bare Ru(0001), reaction HfCp2Me2 → C12H15Hf* + H* (by C-H scission; HfCp2Me2 = bis(cyclopentadienyl)dimethylhafnium) at a full inhibitor layer of trimethoxy(propyl)silane (bound by Si(nPr)(OMe)3 → SiC6H15O3* + ½ H2; 1.9 per nm²), 1.57 nm² cell, gas at 10 Pa by transition-state theory on optB88-vdW//r2SCAN+rVV10 (remark: not checked against measurements; an unconfirmed saddle; the inhibitors move aside, over an unknown barrier; with estimated vibrations) -> Arrhenius activation energy for reaction from the adsorbed state (250 °C) 1.31 eV, log k (base 10, k in s⁻¹) for the surface reaction from the adsorbed state at 250 °C -2.0, log10 of the reverse rate constant in s⁻¹ at 250 °C 4.6, log10 of the reactive sticking probability at 250 °C -12.8
bare TiN(100), reaction [C7H6O]* + Ru(tmm)(CO)3 → [C7H6O]Ru(tmm)(CO)2* + CO (Ru(tmm)(CO)3 = tricarbonyl(trimethylenemethane)ruthenium) at a full inhibitor layer of benzaldehyde (bound by benzaldehyde → benzaldehyde*; 2.2 per nm²), 1.78 nm² cell, gas at 10 Pa by transition-state theory on optB88-vdW//r2SCAN+rVV10 (remark: not checked against measurements; a higher saddle may lie on the way; an unconfirmed saddle; other bonds change too; with estimated vibrations) -> Arrhenius activation energy for reaction from the adsorbed state (250 °C) 1.57 eV, log k (base 10, k in s⁻¹) for the surface reaction from the adsorbed state at 250 °C -2.0, log10 of the reactive sticking probability at 250 °C -15.9
W (110), bare, reaction Al(iBu)3 → C12H26Al* + H* (by C-H scission; Al(iBu)3 = triisobutylaluminium) at a full inhibitor layer of (dimethylamino)trimethylsilane (bound by SiMe3(NMe2) → SiC5H14N* + ½ H2; 2.0 per nm²), 1.48 nm² supercell, gas pressure 10 Pa by transition-state theory on optB88-vdW//r2SCAN+rVV10 (remark: not checked against measurements; the inhibitors move aside, over an unknown barrier; with estimated vibrations) -> Arrhenius activation energy for reaction from the adsorbed state (250 °C) 1.41 eV, log k (base 10, k in s⁻¹) for the surface reaction from the adsorbed state at 250 °C -1.8, log10 of the reverse rate constant in s⁻¹ at 250 °C 2.9, log10 of the reactive sticking probability at 250 °C -12.2
hydroxylated (0001) face of hexagonal wurtzite ZnO with OH in bridging positions at 5.6 groups per nm², reaction O-H* + Hf(NEtMe)4 → O-Hf(NEtMe)3* + HNEtMe (Hf(NEtMe)4 = tetrakis(ethylmethylamido)hafnium), 1.08 nm² supercell, gas pressure 10 Pa by transition-state theory on rev-vdW-DF2//r2SCAN+rVV10 (remark: this method missed its lab check on sticking probabilities; crowded by its periodic images; includes a rearrangement of the surface; other bonds change too; the polar slab has an unscreened field; with estimated vibrations) -> Arrhenius activation energy for reaction from the adsorbed state (250 °C) 0.43 eV, log k (base 10, k in s⁻¹) for the surface reaction from the adsorbed state at 250 °C 10.2
α-cristobalite SiO2(101) with 4.9 single silanols per nm², reaction O-H* + Ru(tmm)(CO)3 → O-Ru(CO)3(tmm·H)* (Ru(tmm)(CO)3 = tricarbonyl(trimethylenemethane)ruthenium) at a full inhibitor layer of (dimethylamino)trimethylsilane (bound by SiMe3(NMe2) + H* → SiC3H9* + C2H7N; 2.5 per nm²), 1.63 nm² cell, gas at 10 Pa by transition-state theory on HSE06-D3(BJ)//r2SCAN+rVV10 (remark: not checked against measurements; from a constrained structure, not a true saddle; with estimated vibrations) -> Arrhenius activation energy for reaction from the adsorbed state (250 °C) 2.32 eV, log k (base 10, k in s⁻¹) for the surface reaction from the adsorbed state at 250 °C -9.9, log10 of the reverse rate constant in s⁻¹ at 250 °C 5.0, log10(forward TOF / s⁻¹) at 250 °C, without the back reaction -19.5
Co (0001), bare, reaction [C2H5O]* + HfCl4 → Cl* + [C2H5O]HfCl3 at a full inhibitor layer of ethanol (bound by EtOH → C2H5O* + ½ H2; 5.4 per nm²), less one molecule per cell,, 1.47 nm² supercell, gas pressure 10 Pa by transition-state theory on optB88-vdW//r2SCAN+rVV10 (remark: not checked against measurements; from a constrained structure, not a true saddle; the reference layer relaxed to a lower form; the top may be a constrained point on the way into the layer; with estimated vibrations) -> Arrhenius activation energy for reaction from the adsorbed state (250 °C) 0.37 eV, log k (base 10, k in s⁻¹) for the surface reaction from the adsorbed state at 250 °C 8.9, log10 of the reactive sticking probability at 250 °C -4.3
amorphous HfO₂ surface bearing 6.7 OH groups per nm², reaction [C6H4N3]* + HfCp(NMe2)3 → NMe2* + [C6H4N3]Hf(C5H5)(NMe2)2* (HfCp(NMe2)3 = (cyclopentadienyl)tris(dimethylamido)hafnium) at a full inhibitor layer of benzotriazole (bound by benzotriazole + OH* → C6H4N3* + H2O; 4.2 per nm²), 1.19 nm² supercell, gas pressure 10 Pa by transition-state theory on HSE06-D3(BJ)//r2SCAN+rVV10 (remark: not checked against measurements; a higher saddle may lie on the way; from a constrained structure, not a true saddle; one patch of a glass that a learned potential made; with estimated vibrations) -> Arrhenius activation energy for reaction from the adsorbed state (250 °C) 3.07 eV, log k (base 10, k in s⁻¹) for the surface reaction from the adsorbed state at 250 °C -21.5, log10 of the reactive sticking probability at 250 °C -32.5
β-Si3N4(0001) with 6.0 OH and 6.0 NH per nm², carrying the product of O-H* + Ru(acac)2(CO)2 → O-Ru(acac)(CO)2* + Hacac, reaction Ru(acac)(CO)2* + H2 → RuH(CO)2* + Hacac, 1.50 nm² supercell, gas pressure 10 Pa by transition-state theory on r2SCAN+rVV10 (remark: not checked against measurements; the precursor's own reaction is doubtful; the slab has a lower form) -> Arrhenius activation energy for reaction from the adsorbed state (250 °C) 0.75 eV, log10(ν / s⁻¹) of the reaction out of the adsorbed state at 250 °C 12.7, log k (base 10, k in s⁻¹) for the surface reaction from the adsorbed state at 250 °C 5.5, log10 of the reverse rate constant in s⁻¹ at 250 °C 4.1, Arrhenius desorption energy E_des of the gaseous product, T = 250 °C 1.18 eV, lg(A/s⁻¹), desorption of the gaseous product, T = 250 °C 17.9
monoclinic ZrO₂(-111), hydroxylated (4.5 bridging OH per nm²), reaction [C2H5O]* + MoCl5 → Cl* + [C2H5O]MoCl4 at a full inhibitor layer of ethanol (bound by EtOH + OH* → C2H5O* + H2O; 4.5 per nm²), 1.33 nm² supercell, gas pressure 10 Pa by transition-state theory on rev-vdW-DF2//r2SCAN+rVV10 (remark: not checked against measurements; from a constrained structure, not a true saddle; the top may be a constrained point on the way into the layer; with estimated vibrations) -> Arrhenius activation energy for reaction from the adsorbed state (400 °C) 0.23 eV, log k (base 10, k in s⁻¹) for the surface reaction from the adsorbed state at 400 °C 10.3, log10 of the reactive sticking probability at 400 °C -3.3
amorphous Ta₂O₅ surface bearing 4.7 OH groups per nm², reaction O-H* + MoCp2H2 → O-MoH(C5H5)2* + H2 (MoCp2H2 = bis(cyclopentadienyl)dihydridomolybdenum), 1.27 nm² supercell, gas pressure 10 Pa by transition-state theory on ωB97M-V//r2SCAN+rVV10 (remark: r2SCAN+rVV10 missed its lab check on sticking probabilities; a lower path may exist; a structure isn't fully relaxed; one patch of a glass that a learned potential made; the slab has a lower form) -> Arrhenius activation energy for reaction from the adsorbed state (250 °C) 1.52 eV, log k (base 10, k in s⁻¹) for the surface reaction from the adsorbed state at 250 °C -1.8, log10 of the reverse rate constant in s⁻¹ at 250 °C -0.9, log10 of the reactive sticking probability at 250 °C -6.2
OH-terminated a-MoO₃ (4.1 OH/nm²) as a model for molybdenum native oxide, reaction C2H3O2* + H2O → AcOH + OH* at a full inhibitor layer of acetic acid (bound by AcOH + OH* → C2H3O2* + H2O; 4.1 per nm²), 1.46 nm² supercell, gas pressure 10 Pa by transition-state theory on HSE06-D3(BJ)//r2SCAN+rVV10 (remark: r2SCAN+rVV10 missed its lab check on layers' densities and losses; an upper limit; from a constrained structure, not a true saddle; one patch of a glass that a learned potential made; with estimated vibrations) -> Arrhenius activation energy for reaction from the adsorbed state (250 °C) 0.56 eV, log k (base 10, k in s⁻¹) for the surface reaction from the adsorbed state at 250 °C 8.4, log10 of the reactive sticking probability at 250 °C -4.0
Cu (111), bare, reaction HfCp(NMe2)3 → C11H22HfN3* + H* (by C-H scission; HfCp(NMe2)3 = (cyclopentadienyl)tris(dimethylamido)hafnium) at a full inhibitor layer of butanoic acid (bound by nPrCOOH → C4H7O2* + ½ H2; 6.1 per nm²), less one molecule per cell,, 1.48 nm² supercell, gas pressure 10 Pa by transition-state theory on r2SCAN+rVV10 (remark: not checked against measurements; a higher saddle may lie on the way; an unconfirmed saddle; the inhibitors move aside, over an unknown barrier; with estimated vibrations) -> Arrhenius activation energy for reaction from the adsorbed state (250 °C) 2.55 eV, log10(ν / s⁻¹) of the reaction out of the adsorbed state at 250 °C 12.7, log k (base 10, k in s⁻¹) for the surface reaction from the adsorbed state at 250 °C -11.8, log10 of the reactive sticking probability at 250 °C -26.2